DFT results

According to GGA-PBEsol, Zn substituting for Ga in YAu2Ga2 (I4/mmm) (1 in 10) has a ΔE_sub of 0.19 eV.